DFT results

[r2SCAN meta-GGA] Cl on O's site in amorphous In2O3, charge +1, as a chloride ion, with Cl bonded to In at 2.42 Å, In at 2.72 Å, In at 2.75 Å (remark: a learned potential made the glass): ω_max of the defect (harmonic, host fixed) = 308 1/cm, net charge on that Cl (Bader partitioning) = -0.61 e
[r2SCAN meta-GGA] substitutional chlorine impurity (Cl_O) in amorphous In-Ga-Zn-O of composition In:Ga:Zn = 1:1:2, charge +1, as a chloride ion, with Cl bonded to In at 2.50 Å, In at 2.56 Å, Zn at 2.63 Å (remark: a learned potential made the glass): ω_max of the defect (harmonic, host fixed) = 267 1/cm, net charge on that Cl (Bader partitioning) = -0.65 e
[r2SCAN meta-GGA] Cl occupying the oxygen site in a-Ga2O3, charge +1, as a chloride ion, with Cl bonded to Ga at 2.30 Å, Ga at 2.35 Å (remark: a learned potential made the glass): ω_max of the defect (harmonic, host fixed) = 329 1/cm, net charge on that Cl (Bader partitioning) = -0.64 e
[r2SCAN meta-GGA] F_i defect in amorphous In-Zn oxide, cation ratio In:Zn = 2:1, charge -1, as a fluoride ion, with F bonded to Zn at 1.95 Å, In at 2.30 Å, Zn at 2.47 Å (remark: a learned potential made the glass): ω_max of the defect (harmonic, host fixed) = 377 1/cm, net charge on that F (Bader partitioning) = -0.80 e
[r2SCAN meta-GGA] F_O defect in a-Ga-Zn-O (Ga/Zn = 2/1), defect charge -1, F⁻ configuration with two electrons captured nearby, F bound to Ga at 1.85 Å and Zn at 2.29 Å (remark: a learned potential made the glass): ω_max of the defect (harmonic, host fixed) = 453 1/cm, net charge on that F (Bader partitioning) = -0.79 e
[r2SCAN meta-GGA] O interstitial in amorphous In-Ga-Zn-O (In:Ga:Zn = 3:1:1), charge -2, as an oxide ion, with O bonded to Ga at 1.99 Å, In at 2.13 Å, In at 2.14 Å, Ga at 2.17 Å (remark: a learned potential made the glass): ω_max of the defect (harmonic, host fixed) = 544 1/cm, net charge on that O (Bader partitioning) = -1.30 e